compound, symmetry, case, method, remark, highest optical phonon frequency at Γ [cm⁻¹]
intermetallic VW, Fd3̄m, -, DFT-r2SCAN, without LO-TO splitting, 293
intermetallic Ni₂Co₃Pd, P6̄m2, biaxially strained by -0.5% in the (112̄0) plane, DFT-PBEsol, without LO-TO splitting, 309
Cs4STe, R-3m, -, DFT-PBEsol, without LO-TO splitting, 151
TiSnS₂Te₂, P3m1, -, r²SCAN+D3(BJ), without LO-TO splitting, 324